Al/Sc-terminated Al3Sc(111) with one Al atom 4.9 Å below the surface replaced by Ni | RPBE on rescaled rev-vdW-DF2 geometries (remark: the same calculation in rev-vdW-DF2 missed its lab check on pure metals) | ΔE_subst with ferromagnetic Ni(s) as source and Al(s) as sink -0.03 eV
oxygen vacancy in amorphous InGaZnO4, 3 sites averaged, 2 In and 1 Zn around the O site, EF at the conduction band minimum, chemical potential referenced to ½O2 | DFT-HSE06 (remark: a learned potential made the glass; not checked against measurements; some of its traps are shallow in r2SCAN, and may ionise in a larger cell) | E_form, charge state 0 2.62 eV
AsGa, C on the As site neighboring an As vacancy, charge 0, atom: Ga with 1 C at 1.98 Å and 2 As at 2.46 Å, 2.0 Å from the defect | HSE06 ΔSCF on r2SCAN geometries (remark: such values missed their lab check, which had only other elements; one k-point can split like atoms by about 0.3 eV) | ΔBE(Ga 2p) vs. defect-free bulk 0.48 eV
an adlayer of CO on Mo(321), 1.11 nm² cell | rev-vdW-DF2 (remark: the surface itself rearranges; at best metastable in rev-vdW-DF2; a forced packing, past saturation; lies above a mixture of thinner and denser layers in rev-vdW-DF2) | ΔE_ads per adsorbate (mean, 18.9 nm^-2, negative = exothermic) -1.12 eV
ordered Si0.5Ge0.5 (space group F-43m, No. 216), recoiling Si atom, 4-fold coordinated by Ge, 144 atoms in the cell, 0 K, knock-on direction ≈3° from [111] and 3° from an outward bond vector, Ge atom 2.4 Å ahead and 0.1 Å off that line | r2SCAN molecular dynamics (remark: not checked against measurements) | total formation energy of the relaxed defects left by a recoil of 15.7 eV 6.92 eV | total formation energy of the relaxed defects left by a recoil of 17.2 eV 6.82 eV
clean (0001) face of Al2O3 in the alpha phase, I atom (in I3Ti; bonded to Ti, and to Al of the surface; one of 3 alike) of reacted TiI4 (split into I3Ti (on Al and O) and I (on Al)), 0.73 nm⁻² coverage | r2SCAN ΔSCF on r2SCAN+rVV10 geometries (remark: not checked against measurements; other products may be lower) | initial-state part of the I 3d5/2 shift (relative to I bonded to Ti in gaseous titanium tetraiodide) -0.16 eV
polar orthorhombic (Pca2_1) ZrO2, La on 6.25% of cation sites, Al on 6.25% of cation sites, compensating O vacancies on 3.12% of O sites, fully relaxed at zero stress, one Zr28La2Al2O62 special quasirandom structure, uniform switching path that exchanges the polar and spacer layers | HSE06 on r2SCAN+rVV10 geometries (remark: the polar phase is strongly distorted; includes an atom's hop to another site) | calculated E_gap (at the transition state) 5.16 eV
monoclinic HfO2 (space group P21/c, No. 14), Pb on the Hf site, lowest formation energy configuration for each q | DFT-HSE06 (remark: not checked against measurements) | thermodynamic transition level ε(0/-2) relative to the valence band maximum at a hydrostatic volumetric strain of -1.5% 3.324 eV | thermodynamic transition level ε(0/-2) relative to the valence band maximum at a hydrostatic volumetric strain of +1.5% 3.078 eV | CTL (0/-2) referenced to the valence band edge, -2% in-plane biaxial strain on (001) 3.505 eV | CTL (0/-2) referenced to the valence band edge, +2% in-plane biaxial strain on (001) 2.923 eV | thermodynamic transition level ε(0/-2) relative to the valence band maximum, uniaxial stress along [100] giving -1% strain 3.273 eV | thermodynamic transition level ε(0/-2) relative to the valence band maximum, uniaxial stress along [100] giving +1% strain 3.121 eV
the gas-phase ion-pair formation e⁻ + SnF(OH) → Sn(OH)⁺ + F⁻ + e⁻ | ωB97M-V//ωB97X-D3(BJ) (remark: not checked against measurements) | Eth (thermochemical, 0 K) 8.66 eV
the second intermediate in the aqueous cleavage of the Hf-N bond of Hf(OH)3-NH2 (a cluster model of the oxidised surface of a nitride of Hf) by H2O2 (keeping its O-O bond), 3 further explicit waters, etchant at 1 mol/L, a path on which the metal first binds the new group; at this point: with the bond whole and a new group other than water on the metal | ωB97M-V/SMD//B3LYP-D4 | Hf-N Wiberg bond order (bond to the leaving group) 0.34 | intrinsic atomic orbital partial charge on the central hafnium atom 1.67 e | IAO partial charge of the leaving nitrogen atom -0.79 e
bare RuAl(110), surface Ru atom (bonded to 6 Al and 4 Ru, and to Ta and Cl of the adsorbate; 0.1 Å above the adsorbate-free surface's top heavy atom; one of 2 alike) beside reacted TaCl5 (split into Cl4Ta (on Al and Ru) and Cl (on Al and Ru)), coverage 1.00 per nm² | RPBE ΔSCF on r2SCAN+rVV10 geometries (remark: its lab check passed, but had no case like this; its calibration, in a metal, may not carry over; other products may be lower) | Ru 3d5/2 XPS peak position on a Fermi-referenced binding-energy scale calibrated with one measured line 279.21 eV
amorphous Si2N2O surface model with NH2, OH and NH groups at respective areal densities of 1.7, 3.4 and 3.4 nm⁻², reaction O-H* + SiHCl3 → O-SiHCl2* + HCl, cell footprint 1.18 nm² | r2SCAN+rVV10 (remark: not checked against measurements; its edge-sharing tetrahedra may be unusually reactive; one patch of a glass that a learned potential made; the adsorbed by-product has given its proton to another atom; the slab has a lower form) | reaction energy to the adsorbed products, relative to the separated reactants -1.37 eV | E_des of the gaseous product 0.81 eV